Calculated properties

AlF3 (space group Cmmm) by DFT-r2SCAN -> electrons per atom (filled shells, Al 3p) 0.5, band centre from the valence band top (filled shells, Al 3p) -3.57 eV, electrons per atom (filled shells, F 2p) 5.7, band centre from the valence band top (filled shells, F 2p) -2.07 eV